A surface Ni atom (bonded to 9 Ni, and to Zn of the adsorbate; level with the adsorbate-free surface's top heavy atom; one of 3 alike) beside the adsorbed product of the step ZnEt2 → ZnEt* + Et* on clean (111) surface of nickel (adsorption density 1.20 nm⁻²) was studied in r²SCAN ΔSCF on r²SCAN+rVV10 geometries (remark: its lab check passed, but had no case like this; its calibration, in a metal, may not carry over; the product may have lower forms; about the mean of a spin-split line), where its core-level Ni 2p3/2 binding energy (from the Fermi level, calibrated to one measured line) equals 851.98 eV.
A Ni atom (bonded to 4 C, and to Si and 2 Ni of the surface) of intact adsorbed Ni(CO)4 on clean (010) face of orthorhombic NiSi (Pnma, shortest axis b) (adsorption density 0.89 nm⁻²) was studied in RPBE ΔSCF on r²SCAN+rVV10 geometries (remark: its lab check passed, but had no case like this; the thin slab distorts; the surface is metastable, as it has a lower form; partly dissociated, with a bond stretched by over 18%; its calibration, in a metal, may not carry over; at best metastable, as a reacted form is lower; less sure for a transition metal in a compound), where its core-level Ni 2p3/2 binding energy (from the Fermi level, calibrated to one measured line) equals 854.04 eV.